Calculated properties

Formula & Space group & Case & Theory & Remark & Relative lowering of the 300 K lattice thermal conductivity [%] & Thermal resistivity increment ΔW (300 K) [m K/kW] \\
\hline
4H-silicon carbide & P6$_3$mc & Se$_{C}$, polytype 4H, site C_h, defect charge q = 0, defect conc. 1E20/cm3, directional avg. & r²SCAN + T-matrix and Boltzmann transport & this method missed its lab check & 61 & 3.6 \\